Q: What does DFT (r2SCAN) give for Mo3GaB3 (Imm2)?
A: The density of states N(E) averaged over approximately EF ± 0.4 eV is 0.356 states/eV per atom.